- V_In near the HfO2/In-terminated InAs(001) interface, in InAs, 1.0 Å from HfO2/InAs interface 2, lower cation-terminated InAs(001) face, site coordinated by 2 As and 2 O: HSE (remark: one site in one model; the defect moves or rebonds away from this site) spin-only total magnetic moment of the supercell, charge state +2 1 μB, shortest O–As separation across the vacancy, charge state +2 1.76 Å, Hirshfeld spin on the main spin-bearing atom, In, q = +2 0.41 μB
- interstitial O near the interface of orthorhombic HfO2(100) on amorphous SiO2, 4.8 Å into the amorphous SiO2 from interface 1, bonded to 2 Si at charge 0, bonded to 2 Si at charge -2: HSE (remark: one site in one model; the defect moves or rebonds away from this site; its depth differs with its charge) spin-only total magnetic moment of the supercell, charge state -1 1 μB, nearest-neighbor distance of the O atom, to Si, charge state -1 1.593 Å, q_IAO(O), charge state -1 -0.91 e, Hirshfeld spin on the main spin-bearing atom, O, q = -1 0.81 μB